According to DD-r²SCAN, F replacing Te in zinc-blende cadmium telluride (in its lowest form at each charge) (remark: not checked against measurements) has a relaxation volume for q = +1, E_F at the VBM of 4.9 Å^3, a relaxation volume for q = +1, E_F at the CBM of 18.3 Å^3, a biaxial strain coefficient of the defect formation energy ((001) plane, tensile positive), lowest value over all orientations, charge state +1, Fermi energy at the valence-band edge of -21 meV/%, a maximum dE_f/dε over defect orientations for biaxial tensile strain in the (001) plane, q = +1, E_F at the VBM of 17 meV/%, a strain derivative of the defect formation energy for uniaxial stress along [110] (tensile strain positive), charge state +1, E_F at the VBM, minimum over defect orientations of -16 meV/% and a maximum strain derivative of the defect formation energy over orientations, uniaxial tension along [110], charge state +1, Fermi level at the VBM of 33 meV/%.
According to RPBE, Zn replacing Ta in rock-salt tantalum carbide in Fm-3m (remark: not checked against measurements) has a relaxation volume of -0.1 Å^3, a strain derivative of the formation energy under tensile biaxial strain in the (001) plane of 3 meV/% and a slope of defect formation energy vs. axial tensile strain, uniaxial stress in the [100] direction of 1 meV/%.
At the HSE06 level, the complex formed by Ge replacing Al and Sc replacing Al in wurtzite aluminum nitride (in its lowest form at each charge) (remark: not checked against measurements) shows a relaxation volume for q = +1, E_F at the VBM of 7.5 Å^3, a relaxation volume for q = +1, E_F at the CBM of 14.5 Å^3, a linear strain dependence of the formation energy under in-plane biaxial tension on (001), defect charge +1, Fermi level pinned at the valence band edge of -85 meV/%, a strain derivative of the defect formation energy for uniaxial stress along [100] (tensile strain positive), charge state +1, E_F at the VBM, minimum over defect orientations of -39 meV/% and a maximum strain derivative of the defect formation energy over orientations, uniaxial tension along [100], charge state +1, Fermi level at the VBM of -25 meV/%.
At the PBEsol level, Rh replacing Zr in rock-salt zirconium nitride (remark: not checked against measurements) shows a relaxation volume of 2.1 Å^3, a strain derivative of the formation energy under tensile biaxial strain in the (001) plane of -57 meV/% and a slope of defect formation energy vs. axial tensile strain, uniaxial stress in the [100] direction of -24 meV/%.